First-principles data

| crystal | space group | system | method | electron affinity [eV] |
|---|---|---|---|---|
| BaSn2Te3 | C2/c | (100) surface, 14.0 Å film | TM | 4.3 |
| ZrW2O8 (zirconium tungsten oxide) | P-3m1 | free-standing 2D crystal, 1L nanosheet | mBEEF | 5.7 |
| K4ThO4 | C2/m | (010) surface, 3.7 Å film | HSEsol+SOC | 1.1 |
| RhPoAt | C2/m | free-standing 2D crystal, 1L nanosheet | rVV10 | 4.2 |